DFT results

Formula  Space group  Method  Remark  Result
Al4CN2Se  I-42m, #121  GGA-PBEsol  -  Voigt–Reuss–Hill shear modulus 84.63 GPa; polycrystalline Young's modulus (Hill) 212.2 GPa; single-crystal elastic constant C11 229.7 GPa; single-crystal elastic constant C12 103.5 GPa; single-crystal elastic constant C13 111.5 GPa
Au5Ni4  C2/m, #12  PET-OMat-S (machine-learned potential)  -  Voigt–Reuss–Hill shear modulus 30.64 GPa; polycrystalline Young's modulus (Hill) 86.36 GPa; VRH Poisson's ratio 0.409; longitudinal wave speed c_L in a polycrystal 3.617 km/s; polycrystalline transverse sound velocity 1.418 km/s; Debye temperature (elastic) 195.0 K
Hf3Mn4Al  R-3m  PET-OMat-S (machine-learned potential)  -  Voigt–Reuss–Hill shear modulus 68.38 GPa; polycrystalline Young's modulus (Hill) 176.7 GPa; single-crystal elastic constant C11 231.6 GPa; single-crystal elastic constant C12 95.56 GPa; single-crystal elastic constant C13 97.93 GPa; single-crystal elastic constant C33 228.8 GPa
Nb8Fe  Fmmm, #69  GFN1-xTB (tight binding)  -  Voigt–Reuss–Hill shear modulus 39.06 GPa; polycrystalline Young's modulus (Hill) 104.3 GPa; VRH Poisson's ratio 0.336; longitudinal wave speed c_L in a polycrystal 4.365 km/s; polycrystalline transverse sound velocity 2.171 km/s; Debye temperature (elastic) 277.9 K
Ti2WSn  Cmcm  MACE-MPA-0 (machine-learned potential)  -  Voigt–Reuss–Hill shear modulus 66.50 GPa; polycrystalline Young's modulus (Hill) 176.1 GPa; VRH Poisson's ratio 0.324; longitudinal wave speed c_L in a polycrystal 5.114 km/s; polycrystalline transverse sound velocity 2.609 km/s; Debye temperature (elastic) 339.0 K
FrRbMnF5  Pmmm, #47  GGA-PBEsol  -  Voigt–Reuss–Hill shear modulus 11.69 GPa; polycrystalline Young's modulus (Hill) 29.95 GPa; max. atomic spin moment m_s 3.282 μB; VRH Poisson's ratio 0.281; longitudinal wave speed c_L in a polycrystal 2.870 km/s; polycrystalline transverse sound velocity 1.585 km/s
SrMg5P4  P-3m1, #164  MACE-MPA-0 (machine-learned potential)  -  Voigt–Reuss–Hill shear modulus 24.58 GPa; polycrystalline Young's modulus (Hill) 64.97 GPa; single-crystal elastic constant C11 102.7 GPa; single-crystal elastic constant C12 57.79 GPa; single-crystal elastic constant C13 32.13 GPa; single-crystal elastic constant C33 99.64 GPa
VCoGe2  P4/nmm, #129  SevenNet-0 (machine-learned potential)  doubtful: it relaxed to a cell whose proportions differ from the given one's by over 8%  Voigt–Reuss–Hill shear modulus 26.52 GPa; polycrystalline Young's modulus (Hill) 74.68 GPa; single-crystal elastic constant C11 171.1 GPa; single-crystal elastic constant C12 151.3 GPa; single-crystal elastic constant C13 109.5 GPa; single-crystal elastic constant C33 152.7 GPa